First-principles data

formula	space group	case	theory	remark	formation energy [eV]
GeSi3	P3m1	neutral Si vacancy (next to 4 Si), 72-atom cell, Si-rich	DFT-PBEsol	doubtful	2.28
Sn₃GeSi₂N₈	Pm	neutral N monovacancy (site 4 of 8), 28-atom simulation cell, with respect to the elemental phases	SevenNet-0 (machine-learned potential)	-	0.95
ZnAl2O4 spinel	Fd-3m	neutral Zn vacancy, 28-atom cell, from the pure elements	DFT-PBE	doubtful: it includes the strain energy of another functional's geometry	6.19
ordered Sn₀.₅Si₀.₅O₂	C222₁	neutral Si monovacancy, 24-atom simulation cell, with respect to the elemental phases	DFT-PBEsol	doubtful: it includes the strain energy of another functional's geometry	14.27
BiSbSeTe₂	-	neutral Te monovacancy (site 3 of 4) in a sheet, 20-atom simulation cell, with respect to the elemental phases	DFT (r2SCAN)	-	1.60
MgHgZn₃S₅	Cm	neutral antisite Hg on the Zn sublattice (site 3 of 3), 30-atom simulation cell, with respect to the elemental phases	DFT (LDA)	doubtful: it includes the strain energy of another functional's geometry	1.08
PbCdTe2	P1	neutral Cd vacancy (site 3 of 3), 24-atom cell, from the pure elements	SevenNet-0 (machine-learned potential)	-	0.71
KInSn	F-43m	neutral K-on-In antisite, 24-atom cell, from the pure elements	DFT-PBE	-	1.31
Ga₂NP	R3m	neutral antisite Ga on the P sublattice, 28-atom simulation cell, with respect to the elemental phases	PET-MAD-S 1.6 (machine-learned potential)	-	2.44
WMoS₃Te	P3m1	neutral Te monovacancy (site 2 of 2), 36-atom simulation cell, with respect to the elemental phases	RPBE	doubtful: it includes the strain energy of another functional's geometry	0.26
KNaSb₂O₆	R3	neutral Na monovacancy, 40-atom simulation cell, with respect to the elemental phases	DFT-PBE	-	4.62
PbCl2	Fm-3m	neutral Cu interstitial, 24-atom cell, Cl-rich	DFT (r2SCAN)	-	2.39
HfTe2	-	neutral Te-on-Hf antisite in a sheet, 36-atom cell, Hf-rich	PET-OMat-S (machine-learned potential)	-	4.34
Ba₂TiNbO₆	P4/mmm	neutral Ti interstitial, 30-atom simulation cell, with respect to the elemental phases	DFT-PBE	doubtful	4.87
GeSi2N4	R3m	neutral Si-on-Ge antisite (6-fold site), 28-atom cell, from the pure elements	RPBE	doubtful: it includes the strain energy of another functional's geometry	-2.70
β-tin Si	I41/amd	neutral H interstitial, 32-atom cell, from the pure elements	DFT-PBE	doubtful: it includes the strain energy of another functional's geometry	0.91